Calculated properties

We ran HSE on a N substitutional on O (site 4 of 5) in Na2H4NiSe2O10 [P-1] (1 in 20) and found that its substitution energy E_sub is 4.82 eV.
We ran HSE on a W substitutional on Ta (site 2 of 4) in NbTa2CN2 [Cm] (1 in 12) and found that its substitution energy E_sub is 0.51 eV.
We ran vdW-DF3-opt1 on a Bi substitutional on Te (next to 3 As) in Sn2As2Te5 [P-3m1] (1 in 20) (remark: doubtful: it includes the strain energy of another functional's geometry) and found that its substitution energy E_sub is -0.15 eV.
When a Ni substitutional on Ru (site 1 of 3) in FeRu5Sc6 [C2/m] (1 in 10) is calculated with PET-OMat-S (machine-learned potential), the substitution energy E_sub is -0.27 eV.
We ran GGA-PBEsol on a Bi substitutional on Te in K3TeH [Pm-3m] (1 in 8) and found that its substitution energy E_sub is 2.56 eV.
When a Mo substitutional on Nb in NbLaNaKO5 [P4/nmm] (1 in 4) is calculated with GGA-PBEsol, the substitution energy E_sub is 3.05 eV.
We ran rev-vdW-DF2 on a Sb substitutional on Se (site 2 of 2) in Pb8SSe6Te [Cmmm] (1 in 12) (remark: doubtful: it includes the strain energy of another functional's geometry) and found that its substitution energy E_sub is 1.87 eV.
We ran GGA-PBEsol on As substituting for O in CsK4CuO2Se [P4/mmm] (1 in 8) and found that its substitution energy E_sub is 4.09 eV.
We ran GGA-PBEsol on a P substitutional on Se (site 1 of 3) in Hg3CdSe4 [Pmn21] (1 in 16) and found that its substitution energy E_sub is 1.37 eV.
We ran GGA-PBEsol on a P substitutional on N in Sr2N2I [C2/c] (1 in 12) and found that its substitution energy E_sub is 0.37 eV.
When an I substitutional on Se (5-fold site) in BaSe3 [Cmcm] (1 in 24) is calculated with TM (remark: doubtful: it includes the strain energy of another functional's geometry), the substitution energy E_sub is -0.57 eV.
We ran r²SCAN on a Ta substitutional on Mn in G-phase Al12Mn (1 in 4) and found that its substitution energy E_sub is 0.18 eV.
When Cl substituting for Br in Fr2LaAgBr6 [Fm-3m] (1 in 18) is calculated with GGA-PBEsol, the substitution energy E_sub is -0.29 eV.
We ran MACE-MPA-0 (machine-learned potential) on a C substitutional on O in Sc4La2Ge3O2 [I4/mmm] (1 in 6) and found that its substitution energy E_sub is 5.58 eV.
When a Ta substitutional on Mg in rock salt MgSe [Fm-3m] (1 in 27) is calculated with HSE, the substitution energy E_sub is 3.36 eV.
When an Ag substitutional on Mo (site 2 of 2) in Mo2Zn3O9 [P21/m] (1 in 4) is calculated with r2SCAN+rVV10 (remark: doubtful: it includes the strain energy of another functional's geometry), the substitution energy E_sub is 13.78 eV.